Calculated properties

SrAg2SnS4 (I222, orthorhombic)
functional: r²SCAN
rms vibrational amplitude of silver along a single axis at T = 0 K: 0.053 Å
rms vibrational amplitude of strontium along a single axis at T = 0 K: 0.053 Å
rms vibrational amplitude of tin along a single axis at T = 0 K: 0.040 Å
rms vibrational amplitude of sulfur along a single axis at T = 0 K: 0.057 Å

SrCo2(AsO4)2 (R-3, rhombohedral), at a temperature of 300 K
functional: r2SCAN+U
Γ_4ph as a percentage of Γ_total for heat-carrying phonons: 25

ZrP2 (Pnma, orthorhombic)
functional: r2SCAN + spin-orbit coupling
remark: The undoped crystal's own electrons and holes change the coefficient by 10 μV/K or more up to 10²¹ per cm³ at 300 K, up to 10²¹ at 600 K and up to 10²¹ at 900 K, and the second set's often at heavier doping and lower temperature too. Those values, of which some even have their sign reversed, hang on the overlap, and on giving electrons and holes the same relaxation time. r2SCAN can close a real gap. HSE06 gives these bands no gap
undoped Seebeck coefficient at room temperature in the density-of-states scattering model: 10 μV/K

ordered Mg0.5Hg0.5S (Pmc21, orthorhombic)
functional: r²SCAN
polaron effective mass mp* (holes): 1.7 m_e

cation-ordered rock-salt Li3NbO4, W(Nb) center, at the chemical potential limit most favorable to the defect
functional: r2SCAN with HSE06 band edges
defect formation energy at mid-gap: -0.88 eV

MoNi8Ir2 (P-1, triclinic)
functional: r²SCAN
magnitude of e²qQ/h at the Ir site: 107 MHz
highest Ir NQR frequency: 55.8 MHz

BaAu2Ge (I-4m2, tetragonal), 197Au nuclear gamma resonance (NGR) spectrum
functional: r²SCAN
gold quadrupole splitting Δ: -5.20 mm/s
electric field gradient Vzz at Au: -47.3 ×10²¹ V/m²
Au-site field-gradient asymmetry parameter: 0.47

V3Ru3Ir2 (Pmmm), 193Ir Mössbauer spectrum
functional: r²SCAN
iridium quadrupole splitting Δ: -1.00 mm/s
electric field gradient Vzz at Ir: -6.05 ×10²¹ V/m²
Ir-site field-gradient asymmetry parameter: 0.68